DFT results

Formula  Symmetry  Case  Method  Remark  Result
SiCl4 adsorbed on low-cristobalite SiO2(101) with a surface Si–CH3 density of 4.9 nm⁻²  -  intact molecule, surface coverage 0.61 nm^-2  RPA+rSE@PBEsol//r2SCAN+rVV10  not checked against measurements  adsorption energy (negative if bound) -0.29 eV
amorphous InGaO_x (In/Ga = 1/2)  -  In atom (neighbours O at 2.13, 2.18, 2.22, 2.25 and 2.26 Å; H at 2.06 Å; nearest metal Ga at 3.08 Å; 2.06 Å from the defect) at an O vacancy holding one H (charge 0; as H on metal; the missing O was bonded to 2 In and 1 Ga; nearest metals Ga at 1.8 Å, In at 2.2 Å, In at 2.3 Å, Ga at 3.0 Å and Ga at 3.4 Å)  LAK on r2SCAN geometries  a learned potential made the glass; this form is never the stable one in HSE06  net s spin on the atom (in its PAW sphere) 0.002 electrons; net p spin on the atom (in its PAW sphere) 0.005 electrons; net d spin on the atom (in its PAW sphere) 0.002 electrons
GaN  -  nearest-neighbor Ge_Ga–O_N pair, charge 0, atom: Ga with 1 O at 1.89 Å and 3 N at 1.94 to 1.95 Å, 1.9 Å from the defect  r2SCAN ΔSCF  such values missed their lab check, which had only other elements  core-level Ga 2p binding-energy shift (relative to the perfect crystal) 0.16 eV; initial-state part of the Ga 2p shift (relative to the perfect crystal) 0.13 eV; final-state (screening) part of the Ga 2p shift (relative to the perfect crystal) 0.03 eV
the gas-phase reaction Ni(dmae)2 → Ni(dmae) + dmae  -  dmae: 2-dimethylaminoethoxo  a collision-limit estimate on ωB97M(2)//PBE0-D3(BJ)  not checked against measurements; a ground state's spin is unsure  log10 of an upper bound on the high-pressure rate constant in s⁻¹ (200 °C) -29.2; log10 of an upper bound on the high-pressure rate constant in s⁻¹ (300 °C) -20.2; log10 of an upper bound on the high-pressure rate constant in s⁻¹ (400 °C) -13.9
zinc-blende CdS  F-43m  point defect Ru_i  r2SCAN  the spin is unsure; a lower state may be missing  unpaired electrons (charge +3) 5; unpaired electrons (charge +2) 4; unpaired electrons (charge +1) 3; unpaired electrons (charge 0) 2; local moment on the Ru atom (charge +3, in its PAW sphere) 3.12 μB; local moment on the Ru atom (charge +2, in its PAW sphere) 2.77 μB
a free-standing (110) film of 6 cation layers cut from tetragonal (P42/nmc) HfO2  -  indexed on a 3.6 × 3.6 × 5.2 Å cell, with 1 × (O added as a peroxide) on each face per 26 Å² cell  r2SCAN+rVV10  not checked against measurements; it may have no barrier to the lower form; the bare film was held to its symmetry; only metastable  energy change from the bare film (per O added as a peroxide, taking up O2, negative if favorable) -0.248 eV; change in ionisation energy from the bare film (from the bulk band edge, mean of both faces) -0.30 eV
rutile SnO2  -  point defect Co_Sn  DD-RSH-CAM  a further charge may be stable; this method missed its lab check  lowest stable charge -2 e
amorphous multicomponent oxide with In, Ga and Zn cations in a mole ratio of 2:2:1  -  Ga atom (bonded to 5 O; 3.67 Å from the defect) at interstitial H (charge -1; as H on metal; nearest metals Ga at 1.6 Å, In at 2.7 Å, Zn at 2.8 Å, In at 3.1 Å and Ga at 3.5 Å)  r2SCAN  such values missed their lab check; a learned potential made the glass; usually not the lowest form at this charge; includes a lasting rearrangement of the glass  quadrupole coupling C_Q of ⁷¹Ga 11.4 MHz; field-gradient asymmetry η 0.65
the reaction CH2NH* → CH2* + NH* on Ni-terminated δ-Ni2Si(100) (axes b < a < c)  -  -  optB88-vdW//rev-vdW-DF2  the same calculation in rev-vdW-DF2 missed its lab check  activation barrier from the adsorbed reactant 1.38 eV; energy of the transition state relative to the gas-phase reactant -0.10 eV
CH3C(O)CHC(CH2)O adsorbed on Pt(111)  -  -  optB88-vdW//rev-vdW-DF2  the same calculation in rev-vdW-DF2 missed its lab check  formation energy (against CH4(g), H2O(g) and H2(g)) 4.93 eV
gaseous C2F3Cl  -  name: chlorotrifluoroethylene  ωB97M-V//ωB97X-D3(BJ)  -  vertical ionization energy 9.96 eV; adiabatic ionization energy 9.50 eV; adiabatic electron affinity 0.20 eV
bare Ru(0001)  -  reaction HfCl4 → HfCl3* + Cl* at a full inhibitor layer of (dimethylamino)trimethylsilane (bound by SiMe3(NMe2) → SiC5H14N* + ½ H2; 1.9 per nm²), 1.57 nm² cell, gas at 10 Pa  transition-state theory on r2SCAN+rVV10  not checked against measurements; from a constrained structure, not a true saddle; the inhibitors move aside, over an unknown barrier; the top may be a constrained point on the way into the layer; with estimated vibrations  Arrhenius activation energy of the reaction from the adsorbed state (250 °C) 0.54 eV; log10 of the prefactor of the reaction from the adsorbed state in s⁻¹ (250 °C) 13.0; log10 of the rate constant of the reaction from the adsorbed state in s⁻¹ (250 °C) 7.7; log10 of the reverse rate constant in s⁻¹ (250 °C) -5.3; log10 of the reaction probability per collision (250 °C) -5.6
gas-phase reaction RhH(PF3)4 → RhH(PF3)3 + PF3  -  -  a collision-limit estimate on r2SCAN-D4//PBE0-D3(BJ) with Lindemann falloff  not checked against measurements  log10 of an upper bound on the rate constant in s⁻¹ (300 °C, in 100 Pa of N2) 6.4
cyclo[C(CC)CCHCHCHCH] adsorbed on Mo(111)  -  -  rev-vdW-DF2  -  net Bader charge on the adsorbate -2.29 e; work function change on adsorption (one adsorbate per 1.2 nm²) -0.19 eV; highest harmonic wavenumber of the adsorbate 3094 cm-1
trimethyl(pyrrolidino)silane adsorbed on Si(100)-(2×1), with one H on each dimer atom  -  intact molecule, surface coverage 0.85 nm^-2  r2SCAN+rVV10  -  shortest nonbonded distance from adsorbate N to surface H 2.43 Å
underdense amorphous InGaZnO4 of density 5.53 g/cm³  -  Ga atom (neighbours O at 1.80, 1.81, 1.83 and 1.93 Å; nearest metal Ga at 2.85 Å; 1.8 Å from the defect) at an O vacancy (charge +2; the missing O was bonded to 2 Ga and 1 Zn; nearest metals Ga at 1.8 Å, Zn at 2.0 Å, Ga at 2.1 Å, Ga at 3.3 Å and Ga at 3.7 Å)  r2SCAN ΔSCF  not checked against measurements; a learned potential made the glass; without the cell's charged background, about 0.2 eV higher per unit of positive charge  core-level Ga 2p binding-energy shift (relative to its element's mean in the defect-free film) 0.18 eV